Simulation summary

DD-PBE0 on HSE06 geometries run on ZnO, N_O-Cu_Zn complex, charge -1, spin 1/2, about C3v symmetry, nucleus: Cu with 1 N at 1.87 Å and 3 O at 2.04 Å, part of the defect and with the most spin (remark: not checked against measurements) finished: quadrupole coupling eQVzz/h of ⁶³Cu = -113 MHz